Computed values

crystal  functional  remark  reaction energy with each species adsorbed separately [eV]
elementary step MoO2I* + * → MoO2* + I* on Mo(321)  optB88-vdW//rev-vdW-DF2  this method puts whole depositions too far uphill  -0.94
Al(N(CH3)2)3Cl* → Al(N(CH3)2)3* + Cl* on the Al/Co-terminated CoAl(110) surface  RPBE//rev-vdW-DF2  this method puts whole depositions too far uphill  -0.93